crystal & system & functional & remark & result \\
\hline
Al(CH3)2 adsorbed on Al/Sc-terminated Al3Sc(111) precovered with 2.5 acac per nm² & 2.03 nm² cell, acac: acetylacetonate & RPBE//rev-vdW-DF2 & the same calculation in rev-vdW-DF2 missed its lab check on clean surfaces & formation energy (against Al(s), CH4(g) and H2(g)) 0.64 eV \\
SiBr$_{2}$CH$_{3}$ bound to the silicon-terminated (10-11) face of hexagonal-phase MoSi$_{2}$ & - & r²SCAN+rVV10//rev-vdW-DF2 & the same calculation in rev-vdW-DF2 missed its lab check; some starts fell apart, so it may be short-lived & formation energy (against CH4(g), SiH4(g), HBr(g) and H2(g)) -2.35 eV \\
a-In-Ga-Zn-O (In:Ga:Zn = 1:1:2) containing an O_i defect & at a site where it rests at charge 0 as a peroxide ion, with O bonded to Ga at 1.93 Å, Zn at 2.04 Å, and O bonded to Ga at 1.89 Å, Zn at 1.97 Å, Fermi level at the conduction band minimum, against ½O2 & HSE06 (relaxed in HSE06) & a learned potential made the glass; not checked against measurements, and a related check on crystals missed; one site in one model; includes a lasting rearrangement of the glass & formation energy (charge 0) 1.02 eV \\
interstitial H atom near the interface of HfO$_{2}$ with GaN(0001) & 1.3 Å into the amorphous HfO2 from interface 1, the Ga face, (0001), of GaN against HfO2, bonded to 1 O at charge +1, bonded to 2 Hf at charge -1, Fermi level at the VBM of GaN, against H2 molecules & HISS & one site in one model; includes a wider rearrangement of the stack; not converged with the cell's size; not checked against measurements & formation energy (charge -1) 3.46 eV \\
H_i in a-InGaSnZnO (In:Ga:Sn:Zn = 2:1:1:2) & mean over 3 sites with 1 In + 1 Zn around the site, Fermi level at the conduction band minimum, against ½H2 & HSE06 & a learned potential made the glass; not checked against measurements & formation energy (charge -1, counting only the hydride at -1) 1.17 eV \\
interstitial oxygen close to the interface of m-HfO$_{2}$(001) with amorphous SiO$_{2}$ & 0.1 Å into the monoclinic HfO2 from interface 1, bonded to 1 O at charge +2, bonded to 2 Si at charge -2, Fermi level at the VBM of monoclinic HfO2, against O2 molecules & r²SCAN & one site in one model; includes a wider rearrangement of the stack; the defect moves or rebonds away from this site; not converged with the cell's size; its depth differs with its charge; not checked against measurements & formation energy (charge +2) -1.27 eV \\
Zn on Si's site near the interface of amorphous SiO2 on amorphous InGaZnO4 & 0.5 Å into the amorphous SiO2 from interface 2, at a site bonded to 4 O, Fermi level at the VBM of amorphous InGaZnO4, against hcp Zn and Si & HISS & one site in one model; includes a wider rearrangement of the stack; a hybrid's energy for a metal is a doubtful reference; not checked against measurements & formation energy (charge 0) 7.79 eV \\
Zr(MeCp)(CH3) adsorbed on Si-terminated ZrSi2(021) (axes c < a < b) & - & RPBE//rev-vdW-DF2 & the same calculation in rev-vdW-DF2 missed its lab check & formation energy (against Zr(s), CH4(g) and H2(g)) 5.99 eV \\
vacant O site near the boundary between HfO$_{2}$ and GaAs(110) & 0.8 Å into the amorphous HfO2 from interface 1, the upper (110) face of GaAs against HfO2, at a site bonded to 1 Ga + 2 Hf, Fermi level at the VBM of GaAs, against O2 molecules & r²SCAN & one site in one model; a lower structure may be missing; not checked against measurements & formation energy (charge +2) 6.12 eV \\
interstitial O near the interfaces of the Si(001)/SiO$_{2}$/HfO$_{2}$ stack & 1.9 Å into the amorphous HfO2 from interface 2, the first interface of SiO2 with HfO2, bonded to 2 Hf + 1 O at charge 0, bonded to 3 Hf at charge -2, Fermi level at the VBM of Si, against O2 molecules & HISS & one site in one model; not checked against measurements & formation energy (charge 0) 0.38 eV; formation energy (charge -2) -2.16 eV \\
N(CH3)2 adsorbed on Al-terminated Ni2Al3(10-11) & - & optB88-vdW//rev-vdW-DF2 & the same calculation in rev-vdW-DF2 missed its lab check & formation energy (against CH4(g), NH3(g) and H2(g)) 0.25 eV \\
PH/Rh(100) & - & RPBE//rev-vdW-DF2 & the same calculation in rev-vdW-DF2 missed its lab check & formation energy (against PH3(g) and H2(g)) -2.54 eV \\
CH$_{3}$O adsorbed on a (10-15) ruthenium surface already carrying 1.8 ethylcyclopentadienyl ligands per square nanometer & 1.69 nm² cell & RPBE//rev-vdW-DF2 & the same calculation in rev-vdW-DF2 missed its lab check on clean surfaces & formation energy (against CH4(g), H2O(g) and H2(g)) 0.86 eV \\
As-vacancy defect close to the HfO$_{2}$-on-InAs(001) interface (InAs termination: In) & 8.1 Å into the InAs from interface 1, the upper cation-terminated (001) face of InAs against HfO2, at a site bonded to 4 In, Fermi level at the VBM of InAs, against grey As & HISS & one site in one model; includes a wider rearrangement of the stack; not converged with the cell's size; not checked against measurements & formation energy (charge -3) 6.77 eV \\
near-interface oxygen vacancy in a-La$_{2}$O$_{3}$/a-SiO$_{2}$ & 0.8 Å into the amorphous La2O3 from interface 2, at a site bonded to 3 La + 1 Si, Fermi level at the VBM of amorphous La2O3, against O2 molecules & HISS & one site in one model; a nearby site is lower; a lower state of another sort isn't counted; a lower structure may be missing; not checked against measurements & formation energy (charge +2) 1.29 eV \\
oxygen interstitial near the heterointerface of an amorphous HfO$_{2}$ film on amorphous InGa$_{3}$Zn$_{2}$O$_{8}$ & 0.3 Å into the amorphous InGa3Zn2O8 from interface 1, bonded to 1 O + 2 Zn at charge +1, bonded to 2 Hf + 2 Zn at charge -2, Fermi level at the VBM of amorphous InGa3Zn2O8, against O2 molecules & HSE06 & one site in one model; not converged with the cell's size; not checked against measurements & formation energy (charge +1) -1.02 eV \\
near-interface oxygen vacancy in a-ZrO$_{2}$/a-SiO$_{2}$ & 0.6 Å into the amorphous ZrO2 from interface 2, at a site bonded to 1 Si + 2 Zr, Fermi level at the VBM of amorphous ZrO2, against O2 molecules & HISS & one site in one model; includes a wider rearrangement of the stack; not converged with the cell's size; not checked against measurements & formation energy (charge -1) 11.96 eV \\
CH$_{3}$C(O)CHC(CH$_{2}$)O/Ir(100) & - & optB88-vdW//rev-vdW-DF2 & the same calculation in rev-vdW-DF2 missed its lab check & formation energy (against CH4(g), H2O(g) and H2(g)) 3.64 eV \\
SiH$_{3}$SiHSiH$_{3}$ adsorbed on Si-terminated Mo$_{3}$Si(110) precovered with 5.9 I per nm² & 1.35 nm² cell & RPBE//rev-vdW-DF2 & the same calculation in rev-vdW-DF2 missed its lab check on clean surfaces; an adsorbate has partly split & formation energy (against SiH4(g) and H2(g)) 2.19 eV; change in adsorption energy from the clean surface (positive if weaker) 3.27 eV \\
substitutional F on the O site in amorphous In-Ga-O (In:Ga = 1:2) & at an O site originally bonded to Ga at 1.87 Å, Ga at 1.88 Å, Ga at 2.04 Å, Fermi level at the conduction band minimum, against ½F2 and ½O2 & DD-PBE0 & a learned potential made the glass; not checked against measurements; one site in one model; includes a lasting rearrangement of the glass & formation energy (charge +1) 0.24 eV \\
O-vacancy defect in an a-In-W-O film composition of In:W = 14:1 (atomic) & mean over sites, Fermi level at the conduction band minimum, against ½O2 & r²SCAN & a learned potential made the glass; not checked against measurements; single trapped electrons weren't searched, and may be lower in hybrids; some of its traps are shallow in r2SCAN, and may ionise in a larger cell; at some sites another trap is over 1 eV lower & formation energy (charge 0) 3.63 eV \\
SiH$_{3}$SiHSiH$_{3}$ on the Co/Si-terminated (100) surface of CoSi at an initial PF$_{3}$ coverage of 4.3 nm⁻² & 1.17 nm² cell & RPBE//rev-vdW-DF2 & the same calculation in rev-vdW-DF2 missed its lab check on clean surfaces; an adsorbate has partly split & formation energy (against SiH4(g) and H2(g)) 1.45 eV; change in adsorption energy from the clean surface (positive if weaker) 3.61 eV \\
Al(CH3CH(CH2)CH3)(iPr-amd) adsorbed on Al/Cu-terminated η2-CuAl(001) (axes b < c < a) & iPr-amd: N,N'-diisopropylacetamidinate & optB88-vdW//rev-vdW-DF2 & the same calculation in rev-vdW-DF2 missed its lab check & formation energy (against Al(s), CH4(g), NH3(g) and H2(g)) 5.83 eV \\
Cu(CH3N(CH2)CH2CH(CH3)O) adsorbed on Al/Cu-terminated θ-CuAl2(101) & - & RPBE//rev-vdW-DF2 & the same calculation in rev-vdW-DF2 missed its lab check; the surface itself rearranges & formation energy (against Cu(s), CH4(g), NH3(g), H2O(g) and H2(g)) 5.34 eV \\
V_Ga near the interface of SiO$_{2}$ on polar Al$_{0.25}$Ga$_{0.75}$N surfaces & 3.9 Å into the Al0.25Ga0.75N from interface 2, the N face, (000-1), of Al0.25Ga0.75N against SiO2, at a site bonded to 4 N, Fermi level at the VBM of Al0.25Ga0.75N, against α-Ga & HISS & one site in one model; the defect moves or rebonds away from this site; includes a wider rearrangement of the stack; not converged with the cell's size; a hybrid's energy for a metal is a doubtful reference; not checked against measurements & formation energy (charge +4) 2.74 eV \\
In on Al's site near the interface of Al2O3 on As-terminated In0.5Ga0.5As(001) & 0.4 Å into the amorphous Al2O3 from interface 1, the upper As-terminated (001) face of In0.5Ga0.5As against Al2O3, at a site bonded to 4 O, Fermi level at the VBM of In0.5Ga0.5As, against tetragonal In and fcc Al & r²SCAN & one site in one model; includes a wider rearrangement of the stack; not checked against measurements & formation energy (charge 0) 3.56 eV \\
interstitial C close to the interface of a nitrided SiO$_{2}$ layer on 4H-SiC(11-20) & 0.1 Å into the amorphous SiO2 from interface 2, bonded to 1 H + 1 N + 1 Si at charge +2, bonded to 1 O + 2 Si at charge -2, Fermi level at the VBM of 4H-SiC, against graphite & HSE06 & one site in one model; the defect moves or rebonds away from this site; not checked against measurements & formation energy (charge +2) 2.85 eV; formation energy (charge +1) 3.06 eV; formation energy (charge 0) 3.29 eV \\
interstitial O near the interface of orthorhombic Hf0.5Zr0.5O2(100) on amorphous Al2O3 & 0.6 Å into the orthorhombic Hf0.5Zr0.5O2 from interface 1, bonded to 1 Hf + 1 O + 1 Zr at charge 0, bonded to 2 Al + 1 Hf + 1 Zr at charge -2, Fermi level at the VBM of orthorhombic Hf0.5Zr0.5O2, against O2 molecules & r²SCAN & one site in one model; not checked against measurements & formation energy (charge 0) 1.08 eV \\
OH on Ru/Si-terminated CsCl-type RuSi(110) precovered with 10.3 O atoms per square nanometre & 0.97 nm² cell & r²SCAN+rVV10//rev-vdW-DF2 & the same calculation in rev-vdW-DF2 missed its lab check on clean surfaces; the surface itself rearranges; the layer rearranges into a lower form than its reference; may include a further rebuilding of the surface & formation energy (against H2O(g) and H2(g)) -1.01 eV; change in adsorption energy from the clean surface (positive if weaker) -0.60 eV \\
near-interface oxygen vacancy in a-Y$_{2}$O$_{3}$/a-SiO$_{2}$ & 0.7 Å into the amorphous Y2O3 from interface 1, at a site bonded to 1 Si + 3 Y, Fermi level at the VBM of amorphous Y2O3, against O2 molecules & HSE06 & one site in one model; a nearby site is lower; a lower state of another sort isn't counted; not checked against measurements & formation energy (charge +1) 3.60 eV \\
near-interface oxygen vacancy in a-La$_{2}$O$_{3}$/a-HfO$_{2}$ & 4.5 Å into the amorphous La2O3 from interface 2, at a site bonded to 4 La, Fermi level at the VBM of amorphous La2O3, against O2 molecules & HSE06 & one site in one model; not converged with the cell's size; a lower structure may be missing; not checked against measurements & formation energy (charge +2) -0.68 eV \\
N on O's site near the interface of amorphous Al2O3 on amorphous InGaZn4O7 & 2.3 Å into the amorphous Al2O3 from interface 1, at a site bonded to 4 Al, Fermi level at the VBM of amorphous InGaZn4O7, against N2 molecules and O2 molecules & r²SCAN & one site in one model; includes a wider rearrangement of the stack; not converged with the cell's size; not checked against measurements & formation energy (charge +5) 2.37 eV; formation energy (charge +4) 1.90 eV; formation energy (charge +3) 2.89 eV \\